Q: What does r²SCAN+D3(BJ) give for Sb2Si3S9 (P63/m) ((0001) plane strained biaxially by +2%)?
A: The volume is 26.1 Å^3/atom.

Task: estimate the PET-OMAD-S (machine-learned potential) result for Hg8SeTe7 (Pmm2) (-2.4% biaxial strain in the (001) plane).
Answer: energy difference ΔE with respect to the unstrained lattice 3.695 meV atom⁻¹ and direction-averaged in-plane stress σip (positive for tension) -0.769 GPa

Task: estimate the GGA-PBEsol result for LaAuPb (P63mc) (shear strain of +2.25% between the [1-100] and [0001] directions).
Answer: energy difference ΔE with respect to the unstrained lattice 1.810 meV atom⁻¹ and tangential stress 0.980 GPa

Task: estimate the optB88-vdW result for C3H5AuClN (P21/m).
Answer: harmonic average of the effective mass of holes over crystal directions 3.977 m0

Task: estimate the GGA-PBEsol result for Ag3CuS2 (I41/a) (+1.6% (001) biaxial strain, out-of-plane dimension fixed).
Answer: energy at which optical absorption first reaches 10 per micrometre 1.713 eV, power reflection coefficient at 589 nm 40.76 %, index of refraction at 589 nm 4.111, index of refraction at 193 nm 1.700 and Im(ñ) at 193 nm 1.717

Q: What does r²SCAN give for MgCd2Te3 (Cm) (ordered, space group Cm)?
A: The formation energy is -0.73 eV/atom.

Q: What does r²SCAN give for InB4Sb5 (Imm2)?
A: The DOS within ~0.2 eV of EF is 0.074 states/eV per atom.

Task: estimate the r²SCAN+rVV10 result for MoReTe4 (Pmmn).
Answer: volume 26.0 Å^3/atom